First-principles data

* thortveitite-type In2Ge2O7 (C2/m), Cd substituting for Ge, 1 in 6: LDA total spin magnetic moment of the cell 2 μB, largest local magnetic moment (spin contribution) 0.369 μB
* Ga4NP2As (Pmm2), silicon on the arsenic site (Si_As), 1 in 4: WC (remark: doubtful) total spin magnetic moment of the cell 0.001 μB, largest local magnetic moment (spin contribution) 0.000 μB
* Ta2WVS8 (P-6m2), bismuth on the tantalum site (Bi_Ta), 1 in 6: r2SCAN+D3(BJ) (remark: doubtful) total spin magnetic moment of the cell 4.824 μB
* Rb2PtTe2 (C2/m), Bi substituting for Pt, 1 in 7: MS0 total spin magnetic moment of the cell 1 μB, largest local magnetic moment (spin contribution) 0.239 μB
* Cd4ZnO5 (R3m), copper on the zinc site (Cu_Zn), 1 in 4: r²SCAN total spin magnetic moment of the cell 1.031 μB, largest local magnetic moment (spin contribution) 0.651 μB
* Mn3RhN (P-4m2), aluminum on the rhodium site (Al_Rh), 1 in 8: HSE06 total spin magnetic moment of the cell 0.364 μB, largest local magnetic moment (spin contribution) 3.670 μB
* sphalerite zinc telluride, hafnium on the zinc site (Hf_Zn), 25% Hf: GGA-PBEsol (remark: doubtful: the moment doesn't fit the electron count, so bands are partly filled on this k-mesh) total spin magnetic moment of the cell 1.531 μB, largest local magnetic moment (spin contribution) 0.621 μB
* cesium bromodiiodide (CsI2Br) (Pnma), neutral bromine monovacancy (V_Br), 32-atom cell: r2SCAN+D3(BJ) total spin magnetic moment of the cell 1 μB, largest local magnetic moment (spin contribution) 0.458 μB
* LaZn3N3 (P6_3/mmc), copper on the zinc site (Cu_Zn) (4-fold site), 1 in 18: DD-r2SCANH (remark: doubtful) total spin magnetic moment of the cell 0.000 μB, largest local magnetic moment (spin contribution) 0.075 μB
* TiMnO4 (P2_1/c), neutral oxygen monovacancy (V_O) (next to 1 Mn and 2 Ti), 36-atom cell: r²SCAN (remark: doubtful: the moment doesn't fit the electron count, so bands are partly filled on this k-mesh) total spin magnetic moment of the cell 0.667 μB, largest local magnetic moment (spin contribution) 3.184 μB
* geikielite (magnesium titanate) (R-3), iridium on the magnesium site (Ir_Mg), 1 in 8: LDA (remark: doubtful) total spin magnetic moment of the cell 0.442 μB, largest local magnetic moment (spin contribution) 0.100 μB
* Li2MgBr4 (Cmmm), gold on the magnesium site (Au_Mg), 1 in 8: GGA-PBEsol total spin magnetic moment of the cell 1 μB, largest local magnetic moment (spin contribution) 0.367 μB
* AgZn2InTe4 (I-42m), lead on the indium site (Pb_In), 1 in 4: GGA-PBEsol (remark: doubtful) total spin magnetic moment of the cell 0.496 μB, largest local magnetic moment (spin contribution) 0.051 μB
* Na2ZnSn2S6 (Fdd2), indium on the tin site (In_Sn), 1 in 8: PBEsol+D3(BJ) total spin magnetic moment of the cell 0.993 μB, largest local magnetic moment (spin contribution) 0.562 μB
* cubic BaZrO3 (Pm-3m), Ir substituting for Zr, 1 in 8: GGA-PBEsol total spin magnetic moment of the cell 1 μB, largest local magnetic moment (spin contribution) 0.503 μB
* Li2CuAsS4 (I-42m), nickel on the lithium site (Ni_Li), 1 in 8: r²SCAN total spin magnetic moment of the cell 1 μB, largest local magnetic moment (spin contribution) 0.871 μB
* BaInVF6 (P3m1), neutral interstitial copper atom (Cu_i), 27-atom cell: HLE17 total spin magnetic moment of the cell 7 μB, largest local magnetic moment (spin contribution) 2.245 μB
* C40 CrSi2 (P6222), Mn substituting for Si, 1 in 18: GGA-PBEsol (remark: doubtful: the moment doesn't fit the electron count, so bands are partly filled on this k-mesh) total spin magnetic moment of the cell 3.295 μB, largest local magnetic moment (spin contribution) 2.748 μB
* CsMnCl3 (Pm-3m), neutral Cs vacancy, 40-atom cell: GGA-PBEsol (remark: doubtful) total spin magnetic moment of the cell 0.000 μB, largest local magnetic moment (spin contribution) 4.236 μB
* MgO8Cl2 (P2_1/c), selenium on the chlorine site (Se_Cl), 1 in 8: GGA-PBEsol (remark: doubtful: the cell isn't fully relaxed) total spin magnetic moment of the cell 1 μB, largest local magnetic moment (spin contribution) 0.453 μB
* trivanadium heptoxide (V3O7) (Pmmn), nitrogen on the oxygen site (N_O) (site 1 of 3), 1 in 28: revM11 total spin magnetic moment of the cell 3 μB, largest local magnetic moment (spin contribution) 1.023 μB
* Sr2AuBiO6 (C2/m), neutral Au vacancy, 50-atom cell: TASK total spin magnetic moment of the cell 3 μB, largest local magnetic moment (spin contribution) 0.596 μB
* Cd2Zn2Se3Te (Pm), thallium on the cadmium site (Tl_Cd) (next to 4 Se), 12.5% Tl: GGA-PBEsol total spin magnetic moment of the cell 0.926 μB, largest local magnetic moment (spin contribution) 0.165 μB
* HfTiSnS6 (P3m1), V substituting for Hf, 1 in 4: r2SCAN+D3(BJ) total spin magnetic moment of the cell 1 μB, largest local magnetic moment (spin contribution) 1.179 μB
* bismuth metasilicate (Bi2SiO5) (Cmc2_1), titanium on the bismuth site (Ti_Bi), 1 in 8: r2SCAN-L total spin magnetic moment of the cell 1 μB, largest local magnetic moment (spin contribution) 0.854 μB
* Cs3KAu2P2 (Pm), neutral interstitial fluorine atom (F_i), 32-atom cell: r2SCAN0 total spin magnetic moment of the cell 1 μB, largest local magnetic moment (spin contribution) 0.298 μB
* ZrF4, neutral Zr vacancy in a sheet, 40-atom cell: r²SCAN total spin magnetic moment of the cell 4 μB, largest local magnetic moment (spin contribution) 0.478 μB
* GeBi4Te7 (P-3m1), platinum on the bismuth site (Pt_Bi) (site 2 of 2), 1 in 12: BEEF-vdW total spin magnetic moment of the cell 0.992 μB, largest local magnetic moment (spin contribution) 0.221 μB
* CaInCl3 (Cmcm), mercury on the indium site (Hg_In), 1 in 6: rVV10 total spin magnetic moment of the cell 1 μB, largest local magnetic moment (spin contribution) 0.442 μB
* magnesium telluride (MgTe) (R3m), arsenic on the tellurium site (As_Te) (site 1 of 3), 1 in 21: GGA-PBEsol (remark: doubtful) total spin magnetic moment of the cell 0.263 μB, largest local magnetic moment (spin contribution) 0.073 μB
* SrV4O10 (P-1), ruthenium on the vanadium site (Ru_V) (site 3 of 4), 1 in 8: r²SCAN total spin magnetic moment of the cell 5 μB, largest local magnetic moment (spin contribution) 0.994 μB
* In5Ga2P4As3 (Cm), oxygen on the phosphorus site (O_P) (site 3 of 4), 1 in 12: PBE0 (remark: doubtful) total spin magnetic moment of the cell 0.000 μB, largest local magnetic moment (spin contribution) 0.000 μB